First-principles data

Task: estimate the DFT (PBEsol) result for the band of the umbrella of CH3 bonded to N (mixed with the antisymmetric deformation of CH3 bonded to N; 7 modes per cell) at the reacting site after the step Hf(NMe2)4 → Hf(NMe2)3* + NMe2* on bare ruthenium (0001) substrate (computational cell 1.0 nm² in area) (remark: not checked against measurements; the product may have lower forms).
Answer: integrated IR absorption intensity per cell, polarised along the surface normal 2.5 km/mol

Q: What does rev-vdW-DF2 give for the band of the rock of CH3 bonded to C (mixed with the C-C stretch of CH3 bonded to C; one mode per cell) at the reacting site before the step (O)2Hf(NEtMe)2* + H2O → (O)2Hf(NEtMe)(OH)* + HNEtMe (earlier: Hf(NEtMe)4 binds at O-H and loses NEtMe as HNEtMe, then the grafted group loses NEtMe as HNEtMe to another O-H) on SiO2 (amorphous, surface OH: 4.1 nm⁻²) (computational cell 1.5 nm² in area) (remark: not checked against measurements; one small patch, and a learned potential made the glass)?
A: The integrated IR absorption intensity per cell, polarised along the surface normal is 21 km/mol.

Task: estimate the rev-vdW-DF2 result for the band of the antisymmetric deformation of CH3 bonded to N (mixed with the umbrella of CH3 bonded to N; 15 modes per cell) at the reacting site after the step Hf(NMe2)4 → Hf(NMe2)3* + NMe2* on bare aluminum (111) substrate (computational cell 1.1 nm² in area) (remark: not checked against measurements; the product may have lower forms).
Answer: integrated IR absorption intensity per cell, polarised along the surface normal 11 km/mol

Task: estimate the DFT (PBEsol) result for the band of the umbrella of CH3 bonded to N (2 modes per cell) at the reacting site after the step SiMe3(NMe2) → SiMe3* + NMe2* on bare Ge(100), with buckled dimers (p(2×2)) (1.3 nm² cell) (remark: not checked against measurements; the product may have lower forms; rough, from few k-points).
Answer: in-plane infrared intensity I_x + I_y per cell 37 km/mol

Task: estimate the rev-vdW-DF2 result for the band of the bend of OH bonded to Ga (the higher in wavenumber of 2 such; one mode per cell) at the reacting site before the step O-H* + AlMe3 → O-AlMe2* + CH4 on amorphous InGaZnO4 with 6.9 OH per nm² (1.2 nm² cell) (remark: not checked against measurements; one small patch, and a learned potential made the glass).
Answer: integrated IR absorption intensity per cell, polarised along the surface normal 12 km/mol

Task: estimate the DFT (PBEsol) result for the band of the symmetric C-H stretch of CH3 bonded to Si (the lower in wavenumber of 2 such; one mode per cell) at the reacting site after the step SiMe2(NMe2)2 → SiMe2(NMe2)* + NMe2* on clean (-111) facet of m-HfO2 (computational cell 1.3 nm² in area) (remark: not checked against measurements; the product may have lower forms).
Answer: integrated IR absorption intensity per cell, polarised along the surface normal 60 km/mol

Task: estimate the DFT (PBEsol) result for the band of the bend of OH bonded to two Al (the highest in wavenumber of 3 such; one mode per cell) at the reacting site after the step O-SiMe3* + TiCl4 → O-TiCl3* + SiMe3Cl (earlier: SiMe3(NMe2) binds at O-H and loses NMe2 as HNMe2) on OH-terminated α-Al2O3(0001) with 15.3 bridging OH nm⁻² (computational cell 1.4 nm² in area) (remark: not checked against measurements; the product may have lower forms).
Answer: integrated IR absorption intensity per cell, polarised along the surface normal 23 km/mol

Q: What does DFT (PBEsol) give for the band of the Si-H stretch of SiH bonded to three Si (2 modes per cell) beside the reacting site before the step Ge2H6(g) → GeH3* + GeH3* (at two bonded surface atoms (bare Si and bare Ge)) on otherwise H-saturated Si(110) surface (computational cell 1.3 nm² in area) (remark: not checked against measurements)?
A: The integrated IR absorption intensity per cell, polarised along the surface normal is 16 km/mol.

Q: What does r2SCAN+rVV10 give for the band of the symmetric N-H stretch of weakly hydrogen-bonded NH2 bonded to Ga (4 modes per cell) at the reacting site before the step N-H* + HfCl4 → N-HfCl3* + HCl on (10-10) face of GaN whose topmost Ga atoms each carry one NH2 and whose topmost N atoms each carry one H (computational cell 1.0 nm² in area) (remark: not checked against measurements)?
A: The integrated IR absorption intensity per cell, polarised along the surface normal is 0.1 km/mol.

Q: What does DFT (PBEsol) give for the band of the symmetric Si-Cl stretch of Cl bonded to Si (mixed with the skeletal bend at SiH bonded to two Cl and N; one mode per cell) at the reacting site after the step N-H* + SiHCl3 → N-SiHCl2* + HCl on β-Si3N4(0001) with 6.0 NH2/nm² and 6.0 NH/nm² (computational cell 1.5 nm² in area) (remark: not checked against measurements; the product may have lower forms; less sure, as it couples to atoms that were held)?
A: The integrated IR absorption intensity per cell, polarised along the surface normal is 16 km/mol.

Task: estimate the DFT (PBEsol) result for the band of the S-H stretch of weakly hydrogen-bonded SH2 bonded to Zn (the 3rd highest in wavenumber of 3 such; 2 modes per cell) at the reacting site before the step S-H* + SiMe3(NMe2) → S-SiMe3* + HNMe2 on (110) face of zinc-blende ZnS covered with one H2S per outermost zinc atom, with one in three molecules dissociated into SH and H (computational cell 1.2 nm² in area) (remark: not checked against measurements; rough, from few k-points).
Answer: in-plane infrared intensity I_x + I_y per cell 7300 km/mol

Task: estimate the DFT (PBEsol) result for the band of the C-H stretch of CH3 bonded to N (the higher in wavenumber of 2 such; 2 modes per cell) at the reacting site before the step NMe2* → NMe* + CH3* (earlier: NMe2 is adsorbed alone) on bare molybdenum (110) substrate (computational cell 1.1 nm² in area) (remark: not checked against measurements).
Answer: integrated IR absorption intensity per cell, polarised along the surface normal 48 km/mol

Task: estimate the DFT (PBEsol) result for the band of the O-H stretch of OH bonded to Ga (5 modes per cell) at the reacting site before the step O-H* + MoO2Cl2 → O-MoO2Cl* + HCl on (110) face of GaAs whose topmost Ga atoms each carry one OH and whose topmost As atoms each carry one H (computational cell 1.4 nm² in area) (remark: not checked against measurements).
Answer: integrated IR absorption intensity per cell, polarised along the surface normal 49 km/mol

Task: estimate the r2SCAN+rVV10 result for the band of the rock of CH3 bonded to C (mixed with the C-C stretch of CH3 bonded to C; the 2nd highest in wavenumber of 3 such; one mode per cell) at the reacting site before the step Et* + H* → C2H6 (earlier: C2H6 dissociates at a bond to H) on bare rhodium (111) substrate (computational cell 1.0 nm² in area) (remark: not checked against measurements).
Answer: integrated IR absorption intensity per cell, polarised along the surface normal 1.0 km/mol